First-principles data

Crystal, Symmetry, System, Theory, Average Li insertion potential [V], Li insertion capacity [mAh/g]
CoGeF8, Imm2, element: Li, r2SCAN+U, 6.96, 92
SrMn(PO4)2, C2/m, element: Li, r2SCAN+U, 3.55, 155
Cr8O21, P-1, element: Li, r2SCAN+U, 3.72, 70